Computed values

crystal	symmetry	case	method	remark	D(E) averaged from about 0.2 eV below to about 0.2 eV above EF [states/eV per atom]
BaAg2PtAu	I4mm	-	rVV10	-	0.348
InGa2Bi3	I-4m2	on the lattice of InGa2Sb3	SG4	-	0.083
LuNbSi	P4/nmm	-	HSE06	-	0.823
K2CdF6	Fm-3m	-	rSCAN	doubtful: a missing or small moment may come from starting with too little spin, or none	0.870